DFT (PBEsol) predicts that orthorhombic copper tin telluride (CuSn2Te3) (space group Immm) (+3.6% uniaxial strain along [100]) has an average volume per atom of 26.9 A^3/atom.
SevenNet-0+D3(BJ) (machine-learned potential) gives orthorhombic Zn2AlNS2 (space group Cmc21) an average volume per atom of 16.2 A^3/atom.
DFT (r2SCAN) gives orthorhombic Mg-Sn compound Mg4Sn3 (space group Immm) an average volume per atom of 23.3 A^3/atom.
DFT (PBEsol) predicts that orthorhombic Ag2CaSiS4 (space group Pmn21) (-1.5% biaxial strain in the (001) plane) has a median photon energy of the optical transitions of 5.547 eV, a total energy per atom referenced to zero strain of 2.243 meV atom⁻¹ and a ⟨σ∥⟩ (tension positive) of -1.015 GPa.
MACE-MPA-0 (machine-learned potential) predicts that tetragonal La-Ag-Al compound LaAg4Al2 (space group I4/mmm) has a formation enthalpy of -0.26 eV per atom.
AM05 gives tetragonal titanium palladium nickel germanide (TiPd2NiGe2) (space group P-4m2) a density of states within about 0.2 eV of the Fermi energy of 1.062 states/eV per atom.
hybrid DFT (HSE06) gives trigonal Mg3Zn3Se5Te (space group P3m1) (remark: doubtful: it includes the strain energy of another functional's geometry) a formation enthalpy of -1.08 eV per atom.
r2SCAN+D3(BJ) gives C4H12F4O2S2Sn2 (space group P-1) (at 4.5 GPa) a lowest Γ-point phonon frequency excluding acoustic modes (imaginary reported as negative) of 68.80 cm⁻¹.
optB88-vdW gives tetragonal potassium lithium tin bromide (KLiSn4Br10) (space group I422) (remark: doubtful) an average electron effective mass of 0.45 m₀.
DFT (PBEsol) predicts that monoclinic hafnium zirconium chromium carbide (HfZr2CrC4) (space group C2/m) has a formation enthalpy of -0.58 eV per atom.
PET-OMat-S+D3(BJ) (machine-learned potential) predicts that rhombohedral Rb-K-Li-Bi compound Rb3K2LiBi2 (space group R-3m) has an elastic modulus C44 of 3.38 GPa and a polycrystalline Poisson's ratio ν (Hill average) of 0.287.
HSE06+D3 gives CaAu2GeS2Se2 (space group C2) (+2.4% biaxial strain in the (100) plane) a calculated band-gap energy of 1.77 eV.
vdW-DF-cx gives tetragonal lanthanum lead oxide (La4Pb2O) (space group I4/mmm) (-3.6% uniaxial strain along [100]) a density of states within about 0.2 eV of the Fermi energy of 1.135 states/eV per atom.
DFT (r2SCAN) gives Ga7N3As4 (space group R3m) an average volume per atom of 17.6 A^3/atom.
DFT (r2SCAN) predicts that cubic Nb-Fe-Rh compound Nb6FeRh (space group Pm-3) has a polycrystalline Poisson's ratio ν (Hill average) of 0.319, a longitudinal sound velocity vl (polycrystalline) of 6.045 km s⁻¹, a transverse elastic wave velocity in the polycrystal of 3.117 km s⁻¹ and a Debye temperature ΘD from the average sound velocity of 407.5 K.
HSE12s gives cubic strontium zirconium tantalum oxide (Sr2ZrTaO6) (space group Fm-3m) a density of states within about 0.2 eV of the Fermi energy of 0.182 states/eV per atom.
r2SCAN+D3(BJ) predicts that trippkeite (CuAs2O4) (-0.75% biaxial strain in the (110) plane) (remark: doubtful) has an average electron effective mass of 2.78 m₀.
BEEF-vdW gives rhombohedral Zr-Mo-Ni compound Zr2Mo3Ni (space group R-3m) a formation enthalpy of -0.14 eV per atom.
DFT (r2SCAN) gives MoWO6 (space group P4mm) an average volume per atom of 14.1 A^3/atom.
DFT (PBEsol) predicts that trigonal lithium ytterbium silver phosphide (LiYbAg2P2) (space group P-3m1) has a lowest Γ-point phonon frequency excluding acoustic modes (imaginary reported as negative) of 76.36 cm⁻¹.
r2SCAN+SOC gives trigonal indium titanium tin nitride (In3TiSn2N2) (space group P3m1) a formation enthalpy of -0.14 eV per atom.
DFT (LDA) gives Hf2Sn (space group I4/mmm) (+3% biaxial strain in the (001) plane, other dimensions held) (remark: doubtful: the average over energy may be far from the value at the Fermi level itself, and can even change the other way) a density of states within about 0.2 eV of the Fermi energy of 0.545 states/eV per atom.
MN12-L predicts that tetragonal Ti-Ag compound Ti2Ag (space group I4/mmm) has a calculated band-gap energy of 0.00 eV.
DFT (r2SCAN) gives tetragonal Ta2Mn4GeSi (space group P4/mmm) (remark: doubtful: it relaxed to a cell whose proportions differ from the given one's by over 8%) an elastic modulus C13 of 4.41 GPa, an elastic modulus C33 of 314.6 GPa, an elastic modulus C44 of 69.70 GPa, a largest on-site spin moment of 2.627 μ_B, a polycrystalline Poisson's ratio ν (Hill average) of 0.059 and a longitudinal sound velocity vl (polycrystalline) of 3.800 km s⁻¹.